Calculated properties

formula  space group  method  result
La<sub>4</sub>CoSb<sub>2</sub> (lanthanum cobalt antimonide)  I4/mmm  r2SCAN+rVV10  mean Bader basin volume (La) 25.2 Å³; mean Bader basin volume (Co) 19.2 Å³; mean Bader basin volume (Sb) 47.4 Å³
Mg2NiWO6  P21/c  r2SCAN+U  elastic constant (C11) 262 GPa; elastic constant (C12) 122 GPa; elastic constant (C13) 97.3 GPa; elastic constant (C22) 350 GPa; elastic constant (C23) 119 GPa; elastic constant (C33) 244 GPa
Bi<sub>2</sub>Po<sub>2</sub>Se  R-3m  HSE06  calculated least direct gap 0.25 eV; calculated band gap with spin-orbit coupling 0.00 eV
TiAg<sub>3</sub>Zn<sub>4</sub> intermetallic  P4/mmm  r2SCAN  magnetic moment 0.00 μB/atom
SrLaPtAu intermetallic  Amm2  r2SCAN  formation energy -0.98 eV/atom
Sr3TeS2  Immm  r2SCAN+rVV10  electrons per atom (filled shells, Te 5s) 1.8; band centre from the valence band top (filled shells, Te 5s) -9.72 eV; electrons per atom (filled shells, Te 5p) 5.5; band centre from the valence band top (filled shells, Te 5p) -1.27 eV; electrons per atom (filled shells, S 3p) 5.5; band centre from the valence band top (filled shells, S 3p) -1.70 eV
Tl<sub>2</sub>CoF<sub>4</sub> (thallium cobalt fluoride)  C2/m  r2SCAN+U  electrons per atom (filled shells, Tl 6s) 1.8; band centre from the valence band top (filled shells, Tl 6s) -2.99 eV; electrons per atom (filled shells, Tl 6p) 0.5; band centre from the valence band top (filled shells, Tl 6p) -3.86 eV; electrons per atom (filled shells, Co 3d) 7.1; band centre from the valence band top (filled shells, Co 3d) -2.17 eV
Na<sub>2</sub>Mn(SO<sub>4</sub>)<sub>2</sub>·4H<sub>2</sub>O  P2<sub>1</sub>/c  r2SCAN+U  Curie Weiss temperature -0.21 K
Hf3Au4Ge2  P-62m  r2SCAN  plasma frequency 2.49 eV; rms Fermi velocity 4.27 ×10⁵ m/s; resistivity times mean free path 38.6 ×10⁻¹⁶ Ω m²; lowest plasma frequency 2.27 eV; highest plasma frequency 2.87 eV; resistivity times mean free path along best axis 28.0 ×10⁻¹⁶ Ω m²
Tl3CeBi2S6  C2/m  r2SCAN+rVV10  other spins edge below the valence band top 1.11 eV; other spins edge above the conduction band bottom 0.03 eV
Sr<sub>3</sub>Fe<sub>2</sub>PtO<sub>9</sub> (strontium iron platinum oxide)  P-3m1  r2SCAN+U  elastic constant (C11) 268 GPa; elastic constant (C12) 107 GPa; elastic constant (C13) 98.6 GPa; elastic constant (C33) 275 GPa; elastic constant (C44) 74.8 GPa; elastic constant (C14) 12.2 GPa
RhY<sub>2</sub>GeSi  C2/m  r2SCAN  electrons per atom (filled shells, Ge 4p) 2.9; band centre from the Fermi level (filled shells, Ge 4p) -3.04 eV; electrons per atom (filled shells, Si 3p) 3.1; band centre from the Fermi level (filled shells, Si 3p) -2.75 eV